DFT results

Q: What does r²SCAN give for monoclinic Pb2Mg2As2O8ClF (C2, No. 5)?
A: The volume is 14.5 Å³/atom.

Task: estimate the r2SCAN+rVV10 result for tetragonal CeNi9Si2 (I41/amd, No. 141).
Answer: density of states within about 0.4 eV of the Fermi level 1.081 states/eV per atom

Q: What does AM05 give for hexagonal MoGe2(0001) (P6222, No. 180) (slab thickness = 9.0 Å)?
A: The work function is 4.15 eV.

Task: estimate the LDA result for tetragonal Mg5Y(101) (P4/mmm, No. 123) (slab thickness = 13.3 Å).
Answer: surface energy 0.96 J/m2

Q: What does PET-MAD-S 1.6 (machine-learned potential) give for orthorhombic CsCNSe (Pnma, No. 62)?
A: The volume is 28.2 Å³/atom.

Q: What does PBEsol+DMFT give for W replacing Si (W_Si) in cubic Co2FeSi (Fm-3m, No. 225) (1/8 substitution)?
A: The largest lasting moment of a d shell in the paramagnet is 2.414 μB and the largest instantaneous moment of a d shell is 2.645 μB.

Q: What does optPBE-vdW give for a neutral missing Hg atom (v_Hg) (next to 4 Te) in monoclinic Hg5SSeTe3 (Cm, No. 8) (30-atom supercell)?
A: The largest spin moment on one atom is 0.006 μB.

Q: What does r²SCAN give for monoclinic MgCdTe2(010) (C2/m, No. 12) (slab thickness = 4.2 Å)?
A: The ionization energy is 5.18 eV.